Q: What does r²SCAN+rVV10 give for a bilayer of H-WSeTe (Se-W-Te from the bottom) on H-WSeTe (Te-W-Se from the bottom) in AbA AbA stacking (sites lettered from the bottom, anions in capitals) (remark: not checked against measurements)?
A: The relative stacking energy (AbA BcB set to zero) is 81.89 meV per unit cell and the interlayer distance between facing atomic planes is 3.855 Å.

Task: estimate the optB86b-vdW result for a bilayer of H-WSTe (S-W-Te from the bottom) on H-WSTe (Te-W-S from the bottom) midway between AbA BcB and AbA CaC stacking (sites lettered from the bottom, anions in capitals) (remark: not checked against measurements; sensitive to the choice of valence shells).
Answer: relative stacking energy (AbA BcB set to zero) 17.84 meV per unit cell and interlayer distance between facing atomic planes 3.080 Å

Task: estimate the r²SCAN+rVV10 result for a bilayer of MoSSe (Se-Mo-S from the bottom) on MoSSe (S-Mo-Se from the bottom) with its upper layer shifted 1/6 of the cell's long diagonal from AbA AbA stacking (at -2% biaxial strain, sites lettered from the bottom, anions in capitals, AbA BcB is at 1/3) (remark: not checked against measurements).
Answer: relative stacking energy (AbA BcB set to zero) 36.43 meV per unit cell, interlayer distance between facing atomic planes 3.644 Å and electrostatic potential jump from the vacuum below to the vacuum above -4.7 mV

Q: What does r²SCAN+rVV10 give for a bilayer of H-MoSTe (Te-Mo-S from the bottom) on MoSe2 with its upper layer shifted 1/6 of the cell's long diagonal from AbA AbA stacking (sites lettered from the bottom, anions in capitals, strained to a common lattice, AbA BcB is at 1/3) (remark: not checked against measurements)?
A: The relative stacking energy (AbA BcB set to zero) is 38.43 meV per unit cell, the interlayer distance between facing atomic planes is 3.808 Å and the electrostatic potential jump from the vacuum below to the vacuum above is -1424.8 mV.

Task: estimate the r²SCAN+rVV10 result for a bilayer of WSSe (S-W-Se from the bottom) on WSSe (Se-W-S from the bottom) with its upper layer shifted 1/6 of the cell's long diagonal from AbA AbA stacking (at +4% biaxial strain, sites lettered from the bottom, anions in capitals, AbA BcB is at 1/3) (remark: not checked against measurements).
Answer: relative stacking energy (AbA BcB set to zero) 52.55 meV per unit cell, interlayer distance between facing atomic planes 3.436 Å and electrostatic potential jump from the vacuum below to the vacuum above -11.7 mV

Task: estimate the LDA result for a bilayer of H-MoSTe (Te-Mo-S from the bottom) on H-MoSTe (S-Mo-Te from the bottom) in AbA AbA stacking (sites lettered from the bottom, anions in capitals) (remark: not checked against measurements).
Answer: relative stacking energy (AbA BcB set to zero) 62.45 meV per unit cell and interlayer distance between facing atomic planes 4.216 Å